Calculated properties

formula & symmetry & method & interband ε$_2$ averaged over 800–2500 nm \\
\hline
Ba2Ni2Ge2N & C2/m & r²SCAN & 28 \\
Al$_3$Sc$_2$W & P6$_3$/mmc & r²SCAN & 36 \\